[r2SCAN+rVV10] amorphous hydrogenated silicon nitride (SiN:H) with 20 atomic percent hydrogen (simulation cell Si44N62H26), reaction Si-N + H2S → Si-SH + H-N of one molecule with one Si-N bond, reactant complex, one representative bond of original length 1.75 Å between the attacked Si (bound to 4 N) and the leaving N (bound to 3 Si, at 112° and 124° to the bond) (remark: the glass is a bond-switching model): Si–N distance (attacked atom to leaving atom) = 1.75 Å, internuclear distance r between the attacked silicon and the sulfur of the attacking molecule = 6.69 Å, separation between the incoming molecule's S and the transferred H = 1.34 Å, internuclear distance r from the migrating H to the leaving-group N = 6.87 Å
[r2SCAN+rVV10] a-Si3N4, reaction Si-N + NH3 → Si-NH2 + H-N of one molecule with one Si-N bond, pre-reaction complex at one 1.8 Å bond chosen for its low TS energy, attacked Si coordinated by 4 N, leaving N by 3 Si at 114° and 115° to that bond (remark: a learned potential made the glass; other bonds change too): Si–N distance (attacked atom to leaving atom) = 1.82 Å, internuclear distance r between the attacked silicon and the nitrogen of the attacking molecule = 3.52 Å, separation between the incoming molecule's N and the transferred H = 1.02 Å, internuclear distance r from the migrating H to the leaving-group N = 3.09 Å
[r2SCAN+rVV10] a-Hf2Si2O5N2, reaction Si-N + NH3 → Si-NH2 + H-N of one molecule with one Si-N bond, at one 1.78 Å bond picked for a low transition state and for a low product, with the attacked Si bonded to 3 O and 1 N, and the leaving N to 3 Si at angles of 116° and 120° to the bond, at the transition state (remark: a learned potential made the glass): Si–N distance (attacked atom to leaving atom) = 2.53 Å, internuclear distance r between the attacked silicon and the nitrogen of the attacking molecule = 1.81 Å, separation between the incoming molecule's N and the transferred H = 1.03 Å, internuclear distance r from the migrating H to the leaving-group N = 2.28 Å
[r2SCAN+rVV10] a-Si2N2O, reaction Si-N + HF → Si-F + H-N of one molecule with one Si-N bond, at one 1.75 Å bond picked as typical, with the attacked Si bonded to 2 O and 2 N, and the leaving N to 3 Si at angles of 131° and 132° to the bond, with the molecule beside it, before it reacts (remark: a learned potential made the glass): Si–N distance (attacked atom to leaving atom) = 1.75 Å, internuclear distance r between the attacked silicon and the fluorine of the attacking molecule = 3.28 Å, separation between the incoming molecule's F and the transferred H = 0.95 Å, internuclear distance r from the migrating H to the leaving-group N = 2.87 Å